DFT results

MVS run on tetragonal Ag3Al4CuLa2 in P-4m2, No. 115, Ga-for-Al substitution (GaAl) (site 2 of 3), with 5% gallium finished: density of states within about 0.4 eV of the Fermi level = 0.562 states/eV per atom
hybrid DFT (HSE06) run on tetragonal As3InRh4Sr2 in P-4m2, No. 115 finished: density of states within about 0.4 eV of the Fermi level = 0.419 states/eV per atom
r²SCAN+SOC run on orthorhombic AgLa2Pd4Sb3 in C222, No. 21, Sn-for-Sb substitution (SnSb) (5-fold site), 1-in-9 replacement finished: density of states within about 0.4 eV of the Fermi level = 0.413 states/eV per atom
r²SCAN+D3(BJ)+SOC run on orthorhombic B2LaOs2 in Fddd, No. 70 finished: density of states within about 0.4 eV of the Fermi level = 0.435 states/eV per atom
DFT (LDA) run on tetragonal AgLa2Ni3Si4 in P-4m2, No. 115, neutral Ag antisite on the La site (AgLa), 30 atoms per supercell finished: density of states within about 0.4 eV of the Fermi level = 0.521 states/eV per atom
MS-PBEl run on trigonal C3SiTiW in P3m1, No. 156 finished: density of states within about 0.4 eV of the Fermi level = 0.354 states/eV per atom
hybrid DFT (HSE06) run on monoclinic S5SiY6 in C2/m, No. 12, In-for-Y substitution (InY) (site 1 of 2), 1-in-18 replacement finished: density of states within about 0.4 eV of the Fermi level = 0.291 states/eV per atom
r²SCAN+rVV10 run on tetragonal Fe2RhZr3 in P4/mmm, No. 123, neutral Zr vacancy (VZr) (next to 8 Fe and 6 Zr), 24 atoms per supercell finished: density of states within about 0.4 eV of the Fermi level = 0.751 states/eV per atom, spin polarisation near the Fermi level = -5.73 %, net spin moment of the cell = 10.94 μB, largest spin moment on one atom = 2.324 μB
DFT (LDA) run on trigonal Nb3V8Zr in P3m1, No. 156, Hf-for-vanadium substitution (Hf_V) (site 2 of 4), 1-in-24 replacement finished: density of states within about 0.4 eV of the Fermi level = 1.177 states/eV per atom
DFT (r2SCAN) run on monoclinic O6Sc3Zr in P21/m, No. 11, N-for-O substitution (NO) (site 2 of 6), 1-in-24 replacement finished: density of states within about 0.4 eV of the Fermi level = 0.071 states/eV per atom
hybrid DFT (HSE06) run on Ta13Mo3 in Amm2, neutral Mo vacancy (next to 1 Mo and 7 Ta), 32-atom cell finished: density of states within about 0.4 eV of the Fermi level = 0.922 states/eV per atom
hybrid DFT (HSE06) run on hexagonal GaN2SnZr4 in P-6m2, No. 187, neutral Ga antisite on the Zr site (GaZr) (site 1 of 2), 32 atoms per supercell finished: density of states within about 0.4 eV of the Fermi level = 0.335 states/eV per atom